Simulation summary

With r2SCAN ΔSCF on r2SCAN+rVV10 geometries, we obtain for an Al atom (in C2H5Al; bonded to C, and to 3 O of the surface) of the adsorbed product of the step O-H* + O-AlEt2* → (O)2AlEt* + C2H6 (earlier: AlEt3 monomer binds at O-H and loses Et as C2H6) on hydroxylated α-Al<sub>2</sub>O<sub>3</sub>(0001) surface with 15.3 bridging OH groups per nm² (coverage 0.73 per nm²) (remark: its lab check passed, but had no case like this; the product may have lower forms) an E<sub>B</sub>(Al 2p3/2) − E<sub>B</sub>(substrate Al 2p3/2) of -0.38 eV and an initial-state component of the Al 2p3/2 binding energy shift with respect to the substrate line of -0.66 eV.